DFT-HSE06 gives O on N's site next to a vacancy of N in BN in F-43m (charge +1, spin 1/2, about Cs symmetry, nucleus: B with 3 N at 1.51 to 1.52 Å, 2.49 Å from the atom with the most spin, mean of 2 alike) (remark: this charge is never the stable one) a ¹¹B quadrupolar coupling constant C$_{Q}$ of 2.70 MHz, a η$_{EFG}$ of 0.03, an integrated spin magnetization in the atom's Voronoi volume of 0.109 electrons, a site-projected net spin of s character (PAW sphere) of 0.009 electrons and a site-projected net spin of p character (PAW sphere) of 0.051 electrons.